DFT results

When a neutral Cd monovacancy in ZnHgCdSe₃ [Imm2, No. 44] (30 atoms per supercell, pure elements as reference) is calculated with GGA-PBEsol, the defect formation energy is 2.86 eV.
When the (110) face of ThGe₂ [I4₁/amd, No. 141] (slab thickness = 5.7 Å) is calculated with GGA-PBEsol, the work function is 3.85 eV.
We ran GGA-PBEsol on Ni₂Mn₃Si [Fd3̄m, No. 227] and found that its density of states within about 0.4 eV of the Fermi level is 0.759 states/eV per atom, its spin polarisation near the Fermi level is -23.84 % and its largest spin moment on one atom is 3.207 μB.
When the (112̄0) face of ordered Si₀.₅Sn₀.₅ [P6₃mc, No. 186] (6.3 Å film with H-terminated surfaces) is calculated with HSE06@PBE, the calculated band gap is 2.57 eV.
We ran GGA-PBEsol on Ta4NbVN6 [P-6] and found that its energy of formation is -1.32 eV/atom.
When PtZrGe₂ [Pmn2₁, No. 31] is calculated with r²SCAN (remark: doubtful: it includes the strain energy of another functional's geometry), the energy of formation is -0.59 eV/atom.
We ran PET-OMat-S (machine-learned potential) on AuIn4 [C2/m] (remark: without LO-TO splitting) and found that its top optical phonon is 130 cm-1.
We ran GGA-PBEsol on a Li-on-Ni substitution (next to 4 Mn and 8 Ni) in Ni₅PtFeMn [P4/mmm, No. 123] (with 20% lithium) and found that its density of states within about 0.4 eV of the Fermi level is 0.772 states/eV per atom, its spin polarisation near the Fermi level is -22.93 %, its net spin moment of the cell is 8.912 μB and its largest spin moment on one atom is 3.362 μB.